DFT results

Cu₂AlBS₄ (I4̄), N_S defect
functional: DD-RSH-CAM
(0/−) charge transition level above the VBM: 1.25 eV
(0/−) charge transition level below the CBM: 2.33 eV

Ag₀.₁₂₅Cu₀.₈₇₅GaSe₂ (I4̄2d), randomly mixed alloy
functional: DFT (r2SCAN)
average Cu–Se nearest-neighbor distance: 2.41 Å
average Ag–Se nearest-neighbor distance: 2.59 Å

As2S3 (P-1)
functional: r2SCAN+rVV10
interlayer d-spacing of the bulk: 4.87 Å
nearest atom-pair distance across the interlayer gap: 3.44 Å

LaNbO₄ (I4₁/a), F_O defect
functional: r2SCAN with HSE06 band edges
zero-phonon line for hole capture in charge state 0: 4.28 eV
relaxation energy E_rel (hole capture, initial charge 0): 0.95 eV
⟨ħω⟩ (h⁺ capture, initial q = 0): 76 meV
lower bound to the Huang-Rhys S factor for hole capture at a centre in charge state 0: 12.5
classical activation energy for non-radiative capture of a hole by the defect with charge 0: 2.94 eV
vertical emission energy for radiative hole capture by the 0 state: 3.34 eV

BiSiTe₃ (R3̄), V_Bi defect, growth conditions giving the lowest defect formation energy
functional: r2SCAN+rVV10 with HSE06 band edges
remark: further charges may be stable; From another starting structure this defect rearranged the whole cell, so a lower form exists, its energies are upper limits, and its levels may be wrong
defect formation energy with EF halfway between the VBM and CBM: 0.37 eV

Nb₅Si₃(110) (I4/mcm), terminated by 2 Nb over Si
functional: DFT (r2SCAN)
vacuum work function: 3.96 eV

SrNiC₂(102) (Amm2), terminated by 2 C over Sr, from the bulk band edges
functional: DFT (r2SCAN)
IP: 2.74 eV

Ca₃MgO₄ (Cmmm), Hᵢ defect, growth conditions giving the lowest defect formation energy
functional: r2SCAN with HSE06 band edges
ΔEf(q = +1) with the Fermi energy at the VBM: -1.47 eV
ΔEf(q = -1) with the Fermi energy at the VBM: 5.99 eV

Ag₂GaBS₄(102) (I4̄), terminated by 2 S over Ag₂GaBS, from the bulk band edges
functional: DFT (r2SCAN)
IP: 5.96 eV

SrPd (Cmcm), neutral Pd vacancy, Pd-rich
functional: DFT (r2SCAN)
unrelaxed defect formation energy: 1.19 eV
change in net magnetic moment: 0.0 μB

TiTa₂S₆ (C2/m)
functional: r2SCAN+rVV10
layer thickness between outermost atomic planes: 2.99 Å
layer strain upon isolation from the bulk: 0.0 %
interlayer d-spacing of the bulk: 6.03 Å
nearest atom-pair distance across the interlayer gap: 3.59 Å

ordered AgAlTe₁.₅Se₀.₅ (C2), self-trapped hole (STH)
functional: r2SCAN+rVV10
remark: no self-trapped carrier was found
self-trapping energy EST: 0.00 eV